Calculated properties

We ran transition-state theory on rev-vdW-DF2//r2SCAN+rVV10 on the reaction SiHCl3(g) → SiCl3* + H* (dissociative adsorption) at the two atoms of one dimer (bare Si and bare Si) on otherwise Cl-passivated Si(001)-(2 × 1) surface (slab area 2.36 nm² per cell) (remark: r2SCAN+rVV10 missed its lab check on barriers) and found that its common logarithm of the rate coefficient in s⁻¹ for reaction from the adsorbed state at T = 800 °C is 8.8 and its common logarithm of the rate coefficient in s⁻¹ for reaction from the adsorbed state at T = 1000 °C is 9.3.
We ran transition-state theory on ωB97M-V//r2SCAN+rVV10 on the reaction O-AlMe(OiPr)* + NH3 → O-Al(NH2)(OiPr)* + CH4 (co-reactant's ligand exchange; following O-H* + AlMe2(OiPr) → O-AlMe(OiPr)* + CH4; the grafted Al is bonded to one O and one OH of the surface) on low-cristobalite SiO2(101) with 4.9 single silanol groups per square nanometre (periodic surface cell, 1.63 nm²) (remark: r2SCAN+rVV10 missed its lab check on barriers) and found that its log10 of the rate coefficient in s⁻¹ for crossing the barrier out of the adsorbed state at 300 °C is -1.2 and its log10 of the rate coefficient in s⁻¹ for crossing the barrier out of the adsorbed state at 400 °C is 0.9.
When the reaction SiH2Cl2(g) → SiH2Cl* + Cl* (dissociative adsorption) at two bonded surface atoms (bare Ge and bare Ge) on otherwise H-covered Si(110) (1.25 nm² cell) is calculated with transition-state theory on HSE06-D3(BJ)//r2SCAN+rVV10 (remark: r2SCAN+rVV10 missed its lab check on barriers), the log10 of the rate coefficient in s⁻¹ for crossing the barrier out of the adsorbed state at 800 °C is 9.8 and the log10 of the rate coefficient in s⁻¹ for crossing the barrier out of the adsorbed state at 1000 °C is 10.1.